With GGA-PBEsol, we obtain for the (110) surface plane of K1 Mo1 Nb1 O6 in P4bm, No. 100 a surface energy per unit area of 0.58 J/m^2.

With r²SCAN+rVV10, we obtain for the (01-12) surface plane of Bi4 In3 Li1 Zn1 in P3m1, No. 156 a surface energy per unit area of 0.36 J/m^2.

Calculations on the (311) surface of MnTe2 in Fd-3m with r²SCAN yield a surface energy per unit area of 0.38 J/m^2.

With r²SCAN, we obtain for the (01-18) surface plane of Co1 Fe2 Mn2 in R3m, No. 160 a surface energy per unit area of 2.19 J/m^2.

Calculations on the (0001) surface plane of C1 Hf3 N1 in R3m, No. 160 with r²SCAN yield a surface energy per unit area of 2.26 J/m^2.

With r²SCAN, we obtain for the (110) surface of Sr2AlRuO6 in Fm-3m a surface energy per unit area of 1.49 J/m^2.

Calculations on the (103) surface plane of ordered HgSn0.5Si0.5As2 in I-4, No. 82 with r²SCAN+rVV10 yield a surface energy per unit area of 0.66 J/m^2.

Calculations on the (201) surface plane of B8 O3 S6 in C2, No. 5 with r²SCAN+rVV10 (remark: may be polar) yield a surface energy per unit area of 0.60 J/m^2.